DFT results

Task: estimate the transition-state theory on r2SCAN+rVV10 result for the reaction [C6H13S]* + HfCl4 → Cl* + [C6H13S]HfCl3 at a full inhibitor layer of hexanethiol (bound by HexSH → C6H13S* + ½ H2; 6.1 per nm²) on clean Cu(111) surface (1.48 nm² surface unit cell, gas-phase pressure of 10 Pa) (remark: not checked against measurements; from a constrained structure, not a true saddle; the final products' energy is unknown; with estimated vibrations).
Answer: log10(net TOF / s⁻¹) at 150 °C, without competing reactions -36.2, log10(net TOF / s⁻¹) at 250 °C, without competing reactions -29.3 and log10(net TOF / s⁻¹) at 350 °C, without competing reactions -24.5

Q: What does ωB97M-V//PBE0-D3(BJ) give for the gas-phase reaction cyclo[CH2CH2CH2CH2CHCH] → cyclo[CH2CH2CHCH2CHCH] + H (remark: not checked against measurements)?
A: The heat of reaction, ΔH, at 298 K is 410.9 kJ/mol.

Q: What does r2SCAN meta-GGA give for a nickel-on-aluminum substitution in monoclinic Al7GaN8 in Cm, monoclinic (chemically ordered alloy, 2a site, 4 N neighbors, mean bond length 1.90 Å)?
A: The unpaired electron count at charge +2 is 1, the unpaired electron count at charge +1 is 2, the unpaired electron count at charge 0 is 3, the unpaired electron count at charge -1 is 2, the unpaired electron count at charge -2 is 1 and the local magnetic moment on the Ni atom in charge state +2, within its PAW sphere is 0.77 μ_B.

Q: What does ωB97M-V//ωB97X-D3(BJ) give for gaseous TiCp(NMe2) (name: (cyclopentadienyl)(dimethylamido)titanium)?
A: The positive-ion energy change on relaxing from the neutral's geometry (ion undergoes rearrangement) is -0.30 eV.

Q: What does ωB97M-V//ωB97X-D3(BJ) give for the gas-phase dissociation RhH(OAc)2⁻ → RhH(OAc)⁻ + OAc (remark: not checked against measurements)?
A: The energy change on dissociation at 0 K is 4.00 eV.

Task: estimate the r2SCAN+rVV10 result for a rutile-based superlattice of TiO2 and SiO2 layered parallel to the (101) plane (stress-free P21 phase, 1/3 cation-plane repeat, a, b, c directions of ideal rutile) (remark: not checked against measurements; functionals disagree on how polar it is; undoped rutile TiO2 comes out much too soft).
Answer: mean polar displacement Δ_Ti along a 0.000 Å, b component of the average Ti polar displacement 0.035 Å and mean Ti polar displacement along the c axis 0.000 Å

Task: estimate the PBEsol (partly with r2SCAN force constants) + T-matrix and Boltzmann transport result for an indium-on-gallium substitution in 3C-gallium monophosphide (neutral point defects, number density 1·10²⁰ cm⁻³) (remark: the same calculation in r2SCAN missed its lab check).
Answer: k_L (T = 300 K, boundary scattering length 20 nm) 6.86 W/m-K, k_L (T = 300 K, boundary scattering length 100 nm) 15.1 W/m-K and k_L (T = 300 K, boundary scattering length 1000 nm) 29.5 W/m-K

Task: estimate the HISS result for the molybdenum interstitial in diamond cubic elemental silicon (net spin moment: 1 μB for charge +1, 0 μB for charge 0) (remark: such values missed their lab check).
Answer: E_em for electron capture at q = +1 (vertical, if radiative) 0.80 eV, vertical excitation energy from the defect level to the CBM, initial charge state 0 0.99 eV, vertical PL energy, valence band hole captured by the defect at q = 0 0.42 eV and vertical photoionization energy for hole emission from charge state +1 0.62 eV

Task: estimate the r2SCAN+rVV10 result for polar orthorhombic (Pca21) ZrO2 with Sc on 6.25% of the cation sites and compensating vacancies on 1.56% of the O sites ((111) film at -2% biaxial strain, one quasi-random Zr30Sc2O63 cell, uniform polarization reversal with the polar and spacer layers swapping roles) (remark: this method missed its lab check; real films switch at far lower fields).
Answer: ideal coercive field from the steepest point of the switching energy profile, forward 9.5 MV/cm and ideal coercive field from the steepest point of the switching energy profile, backward 6.9 MV/cm

Task: estimate the r2SCAN meta-GGA result for an O vacancy with added 2 H near the interface of amorphous HfO2 on amorphous InGa3Zn2O8 (2.5 Å into the amorphous InGa3Zn2O8 from interface 1) (remark: one site in one model; shallow levels aren't counted; the passivant doesn't stay bonded at the defect; includes a wider rearrangement of the stack).
Answer: stable charge state across the a-InGa3Zn2O8 band gap 4 e

Q: What does r2SCAN meta-GGA give for a Ga atom (neighbours O at 1.81, 1.81, 1.86 and 1.88 Å; nearest metal Ga at 2.85 Å; 2.46 Å from the defect) at interstitial H (charge 0; as H on metal; nearest metals Zn at 2.0 Å, Ga at 2.5 Å, Zn at 2.6 Å, Ga at 2.8 Å and Ga at 3.2 Å) in a-InGaZnO4 (remark: a learned potential made the glass; the structure isn't a minimum in HSE06; this method's Ga and In couplings were 30 to 70% too small in two measured radicals; the isotropic part lacks core polarization; this form is never the stable one in HSE06)?
A: The isotropic ⁶⁹Ga hyperfine interaction A_iso is -49.9 MHz, the principal ⁶⁹Ga hyperfine coupling constant of smallest magnitude is -46.6 MHz, the ⁶⁹Ga hyperfine principal value (intermediate in magnitude) is -51.3 MHz and the largest-magnitude principal value of the ⁶⁹Ga hyperfine tensor is -51.8 MHz.

Q: What does HSE06 hybrid DFT give for hexagonal Hg3Sr in P6_3/mmc, hexagonal (after r2SCAN structural relaxation)?
A: The ρ₀λ product along a (constant mean free path approximation) is 15.6 ×10⁻¹⁶ Ω m², the ρλ along the c axis at constant λ is 12.2 ×10⁻¹⁶ Ω m² and the resistivity-mean free path product ρλ in the constant-λ approximation (from the orientationally averaged conductivity) is 14.3 ×10⁻¹⁶ Ω m².